{"formula": "c-[C(CH(CH₃)₂)CHCHC(CH₃)(O)CHCH]* → c-[C(C(CH₃)₂)CHCHC(CH₃)(O)CHCH]* + H* on Ru(101̄1)", "xc": "harmonic transition-state theory on optB88-vdW//rev-vdW-DF2", "remark": "the same calculation in rev-vdW-DF2 missed its lab check on barriers", "log₁₀ of the forward rate constant k_f (s⁻¹) at 200 °C": 10.5, "log₁₀ of the forward rate constant k_f (s⁻¹) at 300 °C": 10.8, "log₁₀ of the forward rate constant k_f (s⁻¹) at 400 °C": 11.1, "log10(k_rev/s⁻¹) at 300 °C, per site at unit coverages": 7.2}
{"formula": "a-SiO₂ slab with 4.1 surface OH per nm²", "case": "reaction O-H* + Ru(dmbd)(CO)3 → O-Ru(CO)3(dmbd·H)* (Ru(dmbd)(CO)3 = tricarbonyl(2,3-dimethylbutadiene)ruthenium) at a full inhibitor layer of trimethoxy(propyl)silane (bound by Si(nPr)(OMe)3 + H* → SiC5H13O2* + CH4O; 2.8 per nm²), less one molecule per cell,, A = 1.45 nm², P = 10 Pa", "xc": "transition-state theory on optB88-vdW//r2SCAN+rVV10", "remark": "not checked against measurements; an unconfirmed saddle; one patch of a glass that a learned potential made; the slab has a lower form; with estimated vibrations", "log10(k/s⁻¹) from the adsorbed state at 250 °C": -8.5}
{"formula": "a-InGaZnO₄ surface, no adsorbates", "case": "etch step *Zn + *OH + HCl(g) → *Zn-Cl + H2O(g) (HCl turning OH into H2O, with its Cl going to Zn; once the site has reacted with 1 HCl), cell area 1.16 nm²", "xc": "r2SCAN+rVV10", "remark": "not checked against measurements; one patch of a glass that a learned potential made", "overall reaction energy, separated reactants to separated products [eV]": 0.42}
{"formula": "a-Al₂O₃ slab with 7.2 surface OH per nm²", "case": "reaction O-H* + WCl5 → O-WCl4* + HCl at a full inhibitor layer of acetic acid (bound by AcOH + OH* → C2H3O2* + H2O; 5.4 per nm²), less one molecule per cell,, supercell area of 1.11 nm²", "xc": "optB88-vdW//r2SCAN+rVV10", "remark": "not checked against measurements; one patch of a glass that a learned potential made; the reference layer relaxed to a lower form; the slab has a lower form", "overall reaction energy, separated reactants to separated products [eV]": -0.35}
{"formula": "clean (110) surface of Mo", "case": "reaction Ta(NMe2)5 → Ta(NMe2)4* + NMe2* (dissociative adsorption), surface supercell of 1.12 nm²", "xc": "rev-vdW-DF2//r2SCAN+rVV10", "remark": "not checked against measurements", "E_rxn (product vs. separated reactants) [eV]": -2.68, "reaction energy relative to the separated reactants, product at the best site found [eV]": -3.80}
{"formula": "the gas-phase ion-pair formation e⁻ + HfCl(NMe2)3 → Hf(NMe2)3⁺ + Cl⁻ + e⁻", "xc": "r2SCAN-D4//ωB97X-D3(BJ)", "remark": "not checked against measurements", "thermochemical onset at 0 K [eV]": 7.32}
{"formula": "Si in place of Ti in a stack of (010) monoclinic HfO₂ between (001) TiN electrodes", "case": "electrode surface layer at interface 1, local coordination 5×N + 1×O, areal concentration 9.4×10¹³ cm⁻²", "xc": "DFT (r2SCAN)", "remark": "one site in one model", "closest-neighbor bond length of the Si atom, to O [angstrom]": 1.68, "Bader charge of the Si atom [e]": 3.11}
{"formula": "wurtzite gallium nitride", "case": "Ga(N), most stable geometry for each charge state", "xc": "hybrid DFT (HSE06)", "remark": "not checked against measurements", "formation enthalpy change ΔH_f of the defect (q = +1, E_F = E_VBM) at -1.5% hydrostatic volumetric strain [meV]": 338, "formation enthalpy change ΔH_f of the defect (q = +1, E_F = E_VBM) at +1.5% hydrostatic volumetric strain [meV]": -332, "formation energy at -2% (001) biaxial strain relative to the unstrained crystal, charge state +1, Fermi level at the valence band maximum [meV]": 713, "formation energy at +2% (001) biaxial strain relative to the unstrained crystal, charge state +1, Fermi level at the valence band maximum [meV]": -583, "change in defect formation energy at -1% strain under uniaxial stress along [100] for charge state +1, most favorable orientation, Fermi level at the VBM [meV]": 156, "change in defect formation energy at +1% strain under uniaxial stress along [100] for charge state +1, most favorable orientation, Fermi level at the VBM [meV]": -89}